First-principles data

Task: estimate the PET-OMat-S (machine-learned potential) result for CoNiAl2 in I4/mmm, #139.
Answer: bulk modulus B_0 162 GPa

Q: What does DFT (PBE) give for cubic Na3SbSe4?
A: The bulk modulus B_0 is 19 GPa.

Q: What does SevenNet-l3i5 (machine-learned potential) give for Th4AsP3Te4 in I-42m, #121?
A: The bulk modulus B_0 is 73 GPa.

Q: What does PET-OMat-S (machine-learned potential) give for GeSi3 in Cm?
A: The bulk modulus B_0 is 80 GPa.

Task: estimate the PET-OMat-S+D3(BJ) (machine-learned potential) result for In2AlGaSe2Te2 in Pm, #6.
Answer: bulk modulus B_0 28 GPa

Task: estimate the PET-MAD-S 1.6 (machine-learned potential) result for Hg2SeS in P-4m2.
Answer: bulk modulus B_0 50 GPa

Q: What does PET-OMAD-S (machine-learned potential) give for Si4GeSn3 in P2?
A: The bulk modulus B_0 is 62 GPa.

Q: What does DFT (PBEsol) give for GaAlIn2O6 in R3, #146?
A: The bulk modulus B_0 is 179 GPa.

Q: What does PET-MAD-S 1.6+D3(BJ) (machine-learned potential) give for HfZrBr3Cl5 in P1, #1?
A: The bulk modulus B_0 is 12 GPa.

Task: estimate the r2SCAN meta-GGA result for LaY2BiSe4 in P4/mmm.
Answer: bulk modulus B_0 70 GPa

Q: What does PET-MAD-S 1.6 (machine-learned potential) give for In4GaP3Sb2 in R3m?
A: The bulk modulus B_0 is 54 GPa.

Task: estimate the DFT (PBEsol) result for PtPdSi2 in Pmn21, #31.
Answer: bulk modulus B_0 185 GPa